Within PET-OMAD-S (machine-learned potential), YScGaAlN4 (P2/m) (remark: doubtful: the cell and its end members may not have kept one structure) is found to have an enthalpy of mixing ΔH<sub>mix</sub> from the P2/m end members YSc<sub>2</sub>AlN<sub>4</sub> and YGa<sub>2</sub>AlN<sub>4</sub> of 62.53 meV per atom.